When an unsupported (110) film with a thickness of 1.21 nm, made of Rh in Fm$\bar{3}$m (9 atomic layers, with 9.8 O atoms/nm² adsorbed in an ordered layer on the top face) is calculated with DFT-r2SCAN (remark: magnetic here, unlike the bulk, perhaps spuriously), the adsorption height of O relative to the highest film atom is 1.34 Å and the closest contact distance from adsorbed oxygen to any rhodium atom is 1.90 Å.
We ran rev-vdW-DF2 on the reaction AlHCl2* → AlCl2* + H* on Al/Ni-terminated NiAl(110) (remark: this method puts whole depositions too far uphill) and found that its Δ$_r$E for separately adsorbed species is -0.12 eV.
We ran ωB97X-D3(BJ) on gaseous Zn(O2CH) (name: (formato)zinc) and found that its net atomic charge of zinc in the Hirshfeld scheme is 0.39 e, its Hirshfeld charge on the formato ligand is -0.39 e, its integrated spin density on the Zn atom (Hirshfeld partitioning) is 0.87 and its Hirshfeld spin population on the formato ligand is 0.13.
We ran RPBE//rev-vdW-DF2 on the reaction Ru(PF3)5* → Ru(PF3)4* + PF3* on Ru(0001) precovered with 2.5 I per nm² (1.59 nm² cell) (remark: the layer has a lower arrangement that the search missed; the search may have missed a lower arrangement of the layer; the saddle is mainly another motion than the bond's breaking; a reactant or product has no intact minimum; further bonds break past the saddle) and found that its transition-state energy relative to the gas-phase reactant is 2.17 eV.
When the band of the bend of SiH bonded to C and two Si (the lower in wavenumber of 2 such; one mode per cell) at the reacting site after the step SiH4(g) → SiH3* + H* (at the two atoms of one dimer (bare Si and bare C)) on pristine Si(001)(2×1) (2.4 nm² cell) is calculated with rev-vdW-DF2 (remark: not checked against measurements; the product may have lower forms), the IR intensity per cell from the dynamic dipole normal to the surface is 0.0 km/mol.
When La-substituted polar orthorhombic Hf$_{0.5}$Zr$_{0.5}$O$_2$ with La on 6.25% of cation sites and 1.56% of the O sites vacant to compensate it (clamped to the polar phase's (111) plane at -3% biaxial strain, in its own lowest orientation, one quasi-random Hf15Zr15La2O63 cell) is calculated with r²SCAN+rVV10, the average Bader charge of La is 2.14 e, the average Bader charge of Hf is 2.72 e, the average Bader charge of Zr is 2.67 e and the average Bader charge of O is -1.35 e.
We ran rev-vdW-DF2 on the tungsten (110) surface with adsorbed CO (1.14 nm² cell) (remark: at best metastable in rev-vdW-DF2; a forced packing, past saturation) and found that its eΦ at an adsorbate coverage of 18.4 per nm² is 6.98 eV and its mean atoms-in-molecules (Bader) net charge per adsorbate at 18.4 per square nanometre is -0.37 e.
When rearranged fluorinated m-HfO$_2$($\bar{1}$11) with surface F, after 4.6 O/nm² are each replaced by 2 F (1.31 nm² cell) is calculated with rev-vdW-DF2//r²SCAN+rVV10 (remark: a rebuilt layer, which a real surface needn't reach), the shift of the vacuum level from the unmodified surface, relative to the potential deep in the slab is -0.30 eV.
When the recoil ejection of OH from the surface of hydroxylated α-Al2O3(1-102), with 4.1 terminal OH and 4.1 bridging OH per nm² (kick along the outward normal to the group OH as a whole, which has 1 O-Al bond to the surface and whose O lies 0.75 Å below the highest atom, 1.22 nm² cell at 0 K, one trajectory after a recoil of 6.946 eV) is calculated with r²SCAN molecular dynamics, the Δz(OH, t = 6.26 fs) is 0.54 Å, the Δz(OH, t = 13.44 fs) is 1.06 Å, the Δz(OH, t = 21.89 fs) is 1.57 Å, the Δz(OH, t = 30.89 fs) is 2.03 Å and the Δz(OH, t = 42.89 fs) is 2.54 Å.
When a Hf atom (bonded to 5 O at 1.93 to 2.21 Å; 0.5 Å into the amorphous SiO2 from the SiO2/HfO2 interface nearest the channel's upper face) in a stack of HfO$_2$/SiO$_2$ (Al-doped) on Si(001) is calculated with HSE06 ΔSCF (remark: atoms' shifts narrowly missed their lab check; one small model of the interface; a final state kept from drawing electrons into an empty level; the frozen core made Hf's shifts 21% too large in test molecules; includes this model's interface dipole), the Hf 4f BE shift (reference: mean peak position inside the amorphous HfO$_2$ film) is -0.56 eV.
When the reaction GaCl3 → GaCl2* + Cl* at a full inhibitor layer of butanethiol (bound by BuSH → C4H9S* + ½ H2; 5.9 per nm²), less one molecule per cell, on bare Mo(110) (1.54 nm² cell, gas at 10 Pa) is calculated with transition-state theory on rev-vdW-DF2//r²SCAN+rVV10 (remark: not checked against measurements; from a constrained structure, not a true saddle; the inhibitors move aside, over an unknown barrier; the top may be a constrained point on the way into the layer; with estimated vibrations), the log10 of the probability of reaction per gas-surface collision at 250 °C is 0.0.
When a surface Zr atom (bonded to 6 O; 1.2 Å below the surface's top heavy atom; one of 4 alike) of hydroxylated monoclinic ZrO$_2$(001) surface (7.5 bridging OH/nm²) is calculated with PBEsol ΔSCF on r²SCAN+rVV10 geometries (remark: its lab check passed, but had no case like this; less sure for a transition metal in a compound), the Zr 3d5/2 chemical shift referenced to the substrate's own Zr 3d5/2 line is -0.01 eV.
When the initial uptake of MoO2Cl2 after the inhibitor (diethylamino)trimethylsilane (100 Pa; a full layer wherever it stays) on bare Mo(110) versus amorphous SiO2 with 4.1 OH per nm² (precursor at 10 Pa) is calculated with transition-state theory on r²SCAN+rVV10 (no better than guessing on published processes) (remark: this method missed its lab check on sticking probabilities; first steps on ideal surfaces, not a film's selectivity; one patch of a glass that a learned potential made; the slab has a lower form; this approach missed its lab check on selectivity; uptake on Mo(110) is rough), the log10 uptake rate on Mo(110) minus log10 uptake rate on SiO$_2$ at 250 °C is 11.7.
We ran DFT-PBEsol on a random distribution of interstitial hydrogen in Al$_3$Sc in Pm$\bar{3}$m (5.8 per 100 lattice sites, begun on the site that a DFT search chose) (remark: the interstitials may not be on their most stable site) and found that its N(E$_F$) is 0.34 states/(eV atom).
When the process SiF$_2$(SH)(g) + e⁻ → SiF(SH)(g) + F⁺(g) + 2e⁻ is calculated with B2GP-PLYP-D3(BJ)//ωB97X-D3(BJ) (remark: not checked against measurements), the thermodynamic energy threshold E$_{thr}$ at 0 K is 22.00 eV.
We ran DFT-r2SCAN on shear displacement of 1/6[11$\bar{2}$] across the (111) slip plane in C in Fd$\bar{3}$m (in the glide set, with 2×10²⁰ free electrons per cm³) (remark: not checked against measurements) and found that its unstable SFE with out-of-plane relaxation only is 5674 mJ/m², its fractional slip displacement at the energy maximum, relaxed only along the plane normal is 0.5, its ideal shear strength (atoms relaxed only normal to the slip plane) is 135.11 GPa and its GSFE at full slip (normal relaxation only) is 305 mJ/m².